{"formula": "fluorinated rutile GeO2(110) (5.6 terminal F/nm², 5.6 bridging F/nm²) after replacement of 0.9 O/nm² with 2 F each", "case": "A = 1.07 nm² per surface cell", "xc": "r2SCAN+rVV10", "remark": "a rebuilt layer, which a real surface needn't reach; from a provisional projection; sensitive to the slab's thickness", "mean ICOHP of the intact back bonds to F, O before the modification (lifted surface Ge bonded to 1 F of the added atoms) [eV]": -5.74, "mean ICOHP of the intact back bonds to F, O after the modification (lifted surface Ge bonded to 1 F of the added atoms) [eV]": -6.21}